Sr3YO4 [I4/mmm] | r²SCAN | shear modulus: 67 GPa | Young's modulus: 167 GPa
Rb6ZnTl6Sn6 [R-3, No. 148] | r²SCAN | shear modulus: 8 GPa | Young's modulus: 20 GPa
Zn2SnSi2As2Se [P-4m2, No. 115] | r²SCAN | shear modulus: 39 GPa | Young's modulus: 98 GPa
Al3Ti4Ta2NbO20 [C2/m, No. 12] | r²SCAN | shear modulus: 77 GPa | Young's modulus: 204 GPa
Fe3Co2Ir3 [P4/mmm, No. 123] | r²SCAN | shear modulus: 124 GPa | Young's modulus: 320 GPa
AgInTeSe [I2_12_12_1, No. 24] | r2SCAN+rVV10 | shear modulus: 13 GPa | Young's modulus: 35 GPa
KCuThS3 [Cmcm, No. 63] | r2SCAN+rVV10 | shear modulus: 20 GPa | Young's modulus: 51 GPa
Zn3AlSbTe3 [Pmn2_1, No. 31] | r²SCAN | shear modulus: 27 GPa | Young's modulus: 68 GPa
Na3GaP2 [Ibam, No. 72] | r2SCAN+rVV10 | shear modulus: 15 GPa | Young's modulus: 37 GPa
MnAlGe [Imm2, No. 44] | r²SCAN | shear modulus: 67 GPa | Young's modulus: 159 GPa
AcPdGe3 [I4mm, No. 107] | PBEsol | shear modulus: 46 GPa | Young's modulus: 119 GPa
TaGeSb [P4/nmm, No. 129] | PBEsol | shear modulus: 89 GPa | Young's modulus: 220 GPa
HfSiTe [P4/nmm, No. 129] | r2SCAN+D4 | shear modulus: 39 GPa | Young's modulus: 93 GPa
BaCu2O4 [C2/m, No. 12] | r2SCAN+U | shear modulus: 26 GPa | Young's modulus: 67 GPa
Hf3SiO8 [P-43m, No. 215] | r²SCAN | shear modulus: 99 GPa | Young's modulus: 263 GPa
CaCeNb2O8 [C2] | PBEsol | shear modulus: 58 GPa | Young's modulus: 152 GPa
K4Na12In4GeTe12 [I23] | r²SCAN | shear modulus: 6 GPa | Young's modulus: 15 GPa
GaAlN2 [Pmn2_1, No. 31] | r2SCAN+rVV10 | shear modulus: 121 GPa | Young's modulus: 304 GPa
Th4C3 [Pm-3m, No. 221] | PBEsol | shear modulus: 62 GPa | Young's modulus: 158 GPa
Cu2HfO3 [P63/mcm] | r2SCAN+U | shear modulus: 25 GPa | Young's modulus: 69 GPa
Ag2AlBTe4 [I-4, No. 82] | r²SCAN | shear modulus: 21 GPa | Young's modulus: 55 GPa
rhombohedral HgTiO3 [R3c, No. 161] | r2SCAN+rVV10 | shear modulus: 69 GPa | Young's modulus: 182 GPa
Hf3TiN4 [Pm-3m, No. 221] | PBEsol | shear modulus: 176 GPa | Young's modulus: 437 GPa
LuBiCl6 [C2, No. 5] | r²SCAN | shear modulus: 4 GPa | Young's modulus: 11 GPa